rev-vdW-DF2 gives the band of the rock of CH3 bonded to C (mixed with the C-C stretch of CH3 bonded to C; rock of CH3 bonded to N; the 4th highest in wavenumber of 4 such; 2 modes per cell) at the reacting site after the step Si-H* + Hf(NEtMe)4 → Si-Hf(NEtMe)3* + HNEtMe on H/Si(100)-(2×1) at 1 ML coverage (one H on each dimerized Si) (supercell cross-section 1.2 nm²) (remark: not checked against measurements; the product may have lower forms) an out-of-plane IR intensity per cell of 5.3 km/mol.